| formula | method | remark | energy of the Cl interstitial or interstitialcy above the most stable state of Cl there [eV] |
|---|---|---|---|
| diffusion of chlorine in bulk molybdenum | RPBE | the same calculation in r2SCAN missed its lab check | 2.92 |